{"formula": "LaNiBP", "sg": "P4/nmm", "case": "(100)-oriented surface, 8.1 Å thick film", "xc": "MACE-MPA-0 (machine-learned potential)", "surface energy σ [J m⁻²]": 1.03}
{"formula": "AlN", "sg": "F-43m", "case": "(110) surface, 9.2 Å film", "xc": "PET-OMat-S (machine-learned potential)", "surface energy σ [J m⁻²]": 2.29}